{"compound": "1T-SnSe2", "space_group": "P-3m1", "system": "2D form, number of layers: 3", "method": "PBE+D3(BJ)", "ionization potential (IP) [eV]": 5.90}
{"compound": "(11-20)-oriented ordered Ga0.6Al0.4As surface", "space_group": "R3m", "system": "6.1 Å thick layer", "method": "PBE+D3(BJ)", "ionization potential (IP) [eV]": 5.05}
{"compound": "GaInSSe", "space_group": "R3m", "system": "2D form, number of layers: 2", "method": "rev-vdW-DF2", "remark": "doubtful", "ionization potential (IP) [eV]": 5.85}
{"compound": "MoSSe", "space_group": "Pnma", "system": "sheet, 1 layer", "method": "LDA", "ionization potential (IP) [eV]": 5.85}